Compound  Symmetry  Functional  Result
rhombohedral K3Np3SnS8  #166  r2SCAN+rVV10  net spin moment 0.75 μB/atom
trigonal Ag2GaAlO4  #164  r²SCAN  B/G 3.05; P-wave velocity V_P 5.94 km/s; transverse speed of sound 2.84 km/s; mean sound speed 3.19 km/s; Debye temp. 421 K; minimum lattice contribution to the thermal conductivity 1.3 W/mK
triclinic Ca2HgTe4O10Cl2  #2  r²SCAN  Hg 5d orbital occupancy per atom 9.9; normalized first moment of the occupied Hg 5d projected density of states about the VBM -4.77 eV; Te 5s orbital occupancy per atom 1.4; normalized first moment of the occupied Te 5s projected density of states about the VBM -8.16 eV; Te 5p orbital occupancy per atom 1.9; normalized first moment of the occupied Te 5p projected density of states about the VBM -4.09 eV
Ag2AuGe  F-43m  r²SCAN  Ge 4p orbital occupancy per atom 3.1; germanium 4p band centre (filled states only, Fermi level at zero) -3.71 eV
orthorhombic K3AgTe4  #71  r2SCAN+rVV10  mean Bader atomic volume of potassium 23.9 Å³; mean Bader atomic volume of silver 27.5 Å³; mean Bader atomic volume of tellurium 50.4 Å³
Y4FeGa12  Im-3m  r²SCAN  imaginary part of the dielectric constant due to interband transitions at 0.5 eV 99; imaginary part of the dielectric constant due to interband transitions at 0.75 eV 56; imaginary part of the dielectric constant due to interband transitions at 1 eV 52; imaginary part of the dielectric constant due to interband transitions at 1.25 eV 42; imaginary part of the dielectric constant due to interband transitions at 1.5 eV 36; imaginary part of the dielectric constant due to interband transitions at 2 eV 27
Ca(N2H4)2(BH4)2  C2/m  r2SCAN+SOC  r2SCAN band gap with spin-orbit coupling 6.25 eV
CsCaBiCl6  P312  r²SCAN  r²SCAN bandgap excluding SOC 4.55 eV
tetragonal Pd2ZnBi  #123  r²SCAN  density of states at the Fermi energy 0.35 per eV per atom
tetragonal Sc5AuGa4  #123  r²SCAN  mean Bader atomic volume of scandium 12.0 Å³; mean Bader atomic volume of gold 27.9 Å³; mean Bader atomic volume of gallium 25.1 Å³
orthorhombic EuAuAl  #62  r²SCAN  Eu 5d orbital occupancy per atom 1.8; europium 5d band centre (filled states only, Fermi level at zero) -2.89 eV; Eu 4f orbital occupancy per atom 6.8; europium 4f band centre (filled states only, Fermi level at zero) -0.39 eV; Au 5d orbital occupancy per atom 9.5; gold 5d band centre (filled states only, Fermi level at zero) -5.25 eV
tetragonal Ca2PtBi  #123  r2SCAN+rVV10  plasma energy 6.23 eV; Fermi-surface rms average of v_F 11.4 ×10⁵ m/s; electrical resistivity times electron MFP 15.2 ×10⁻¹⁶ Ω m²; minimum plasma energy ħω_p 3.28 eV; maximum Drude plasma frequency 7.26 eV; product of bulk resistivity and mean free path (ρ_0λ) along the optimal axis 11.3 ×10⁻¹⁶ Ω m²
Rb2Sn2BiAs  P3m1  r2SCAN+rVV10  energy spacing of the two uppermost valence bands 0.00 eV
tetragonal Rh3Ge  #140  r²SCAN  Rh 4d orbital occupancy per atom 8.2; rhodium 4d band centre (filled states only, Fermi level at zero) -2.73 eV; Ge 4s orbital occupancy per atom 1.4; germanium 4s band centre (filled states only, Fermi level at zero) -9.56 eV; Ge 4p orbital occupancy per atom 2.6; germanium 4p band centre (filled states only, Fermi level at zero) -4.52 eV
monoclinic Pd2Au6Al  #12  r²SCAN  shortest Pd–Al bond length 2.51 Å; shortest Au–Al bond length 2.70 Å; shortest Pd–Au bond length 2.80 Å
rhombohedral Na3CoSn3S8  #166  r²SCAN  electron effective mass in the ab plane 0.96 m_0; electron effective mass along the c axis 1.4 m_0